DFT results

Within PBEsol, the NiAl(110)/O-terminated α-quartz SiO2(0001) coincidence interface with P substituted on Al sites (solute coverage 1 atom per 1.74 nm², 15:8 coincidence cell, 30° rotation, SiO2 strained 2.9% and 0.8%) (remark: not checked against measurements; an idealized interface, with no sites tried inside the SiO2; the partner has distorted) is found to have an energy change on moving the solute from a substitutional site in bulk NiAl to the most stable segregation site of -1.22 eV.

Within r2SCAN, Co_Al at the Σ3 (112)[1-10] STGB in CsCl-type NiAl (Al-site substitution, d = 3.6 Å from the GB plane, GB area per solute 0.80 nm²) (remark: not checked against measurements; may not be fully relaxed) is found to have an impurity segregation energy with respect to a substitutional lattice site in bulk NiAl (negative if bound) of -0.01 eV.